{"formula": "bare Mo(110)", "case": "reaction [C5H13O2Si]* + Mo(NtBu)2(NMe2)2 → NMe2* + [C5H13O2Si]Mo(NtBu)2(NMe2)* (Mo(NtBu)2(NMe2)2 = bis(tert-butylimido)bis(dimethylamido)molybdenum) at a full inhibitor layer of trimethoxy(propyl)silane (bound by Si(nPr)(OMe)3 → SiC5H13O2* + CH2O* + ½ H2; 2.0 per nm²), 1.54 nm² cell", "xc": "rev-vdW-DF2//r2SCAN+rVV10", "remark": "not checked against measurements; from a constrained structure, not a true saddle", "transition-state energy (relative to the separated reactants) [eV]": 2.40, "activation barrier (from the adsorbed state) [eV]": 3.17}
{"formula": "TiCp(OMe)3 adsorbed on α-cristobalite SiO2(101) with 4.9 single silanols per nm²", "case": "undissociated, 0.61 molecules/nm²", "xc": "r2SCAN+rVV10", "shortest hydrogen bond (O-H···O, from the surface's H to the acceptor) [Å]": 1.72, "largest change in Ti-O bond length on adsorption [Å]": 0.077, "largest change in C-O bond length on adsorption [Å]": 0.039, "largest change in Ti-C bond length on adsorption [Å]": -0.039}
{"formula": "amorphous Si3N4 with 4.3 NH2 and 4.3 NH per nm²", "case": "reaction Ru(tmm)(CO)3 → Ru(tmm)(CO)2* + CO (Ru(tmm)(CO)3 = tricarbonyl(trimethylenemethane)ruthenium) at a full inhibitor layer of acetylacetone (enol) (bound by Hacac + NH2* → C5H7O2* + NH3; 3.4 per nm²), 1.16 nm² cell, gas at 10 Pa", "xc": "transition-state theory on optB88-vdW//r2SCAN+rVV10", "remark": "not checked against measurements; from a constrained structure, not a true saddle; its edge-sharing tetrahedra may be unusually reactive; one patch of a glass that a learned potential made; the slab has a lower form; with estimated vibrations", "log10 of the rate constant of the reaction from the adsorbed state in s⁻¹ (250 °C)": -47.9}
{"formula": "InGaZnO4 (amorphous)", "case": "Ga atom (bonded to 5 O; 3.94 Å from the defect) at an O vacancy holding one H (charge +1; as H on metal; the missing O was bonded to 1 Ga and 2 Zn; nearest metals Ga at 1.7 Å, Zn at 2.2 Å, Zn at 2.3 Å, Ga at 3.2 Å and Ga at 3.4 Å)", "xc": "DFT (r2SCAN)", "remark": "such values missed their lab check; a learned potential made the glass", "quadrupole coupling C_Q of ⁷¹Ga [MHz]": 25.7, "field-gradient asymmetry η": 0.53}
{"formula": "monoclinic HfO2", "sg": "#14", "case": "Sr dopant on a Hf site (Sr_Hf), spin-polarized, total moment 0 μB at charge state 0 and 1 μB at charge state -1, not the lowest-energy structure but a metastable one at charge state -1", "xc": "HISS", "remark": "one charge is never the lowest (negative U); one vibration describes it poorly; from an extrapolated curve; such values missed their lab check", "Huang Rhys factor (charge 0, from the geometry of charge -1)": 42}
{"formula": "α-Al2O3", "sg": "R-3c", "case": "Zr on Al's site, charge -1, spin 1, about C3 symmetry, nucleus: Zr with 6 O at 2.12 to 2.23 Å, part of the defect and with the most spin", "xc": "r2SCAN on HSE06 geometries", "remark": "not checked against measurements", "quadrupole coupling eQVzz/h of ⁹¹Zr [MHz]": -62.5}
{"formula": "surface reaction NO(ads) → N(ads) + O(ads) on Ru(0001)", "xc": "rev-vdW-DF2", "remark": "this method missed its lab check", "activation barrier from the adsorbed reactant [eV]": 0.90}
{"formula": "diffusion of the Al interstitial or interstitialcy along the Σ13 (510)[001] symmetric tilt grain boundary in diamond-cubic Si", "case": "charge +1", "xc": "DFT-PBEsol", "remark": "not checked against measurements; no finite-size charge correction", "migration barrier (along [001]) [eV]": 1.57, "migration barrier (along [1-50]) [eV]": 1.38}